Computed values

Calculations on LaYMg5Cd (P4/mmm) with vdW-DF-cx (remark: doubtful: it includes the strain energy of another functional's geometry) yield an energy relative to the composition-weighted average of LaYCd6 and LaYMg6 in their P4/mmm forms of 11.82 meV/atom.